{"formula": "WSSe", "sg": "P3̄m1", "case": "ultrathin sheet, layer number N = 1", "xc": "PBE+D3(BJ)", "remark": "doubtful", "VBM depth below vacuum [eV]": 5.02}
{"formula": "(100)-oriented ordered In₀.₆Ga₀.₄As surface", "sg": "Imm2", "case": "thickness t = 8.4 Å", "xc": "LDA", "VBM depth below vacuum [eV]": 5.15}
{"formula": "(001)-oriented ordered Hf₀.₅Ti₀.₅O₂ surface", "sg": "P2/c", "case": "thickness t = 10.2 Å", "xc": "PBE", "VBM depth below vacuum [eV]": 6.05}
{"formula": "HfZr3O8", "sg": "Immm", "case": "(010) surface, 10.4 Å film", "xc": "r2SCAN", "VBM depth below vacuum [eV]": 7.19}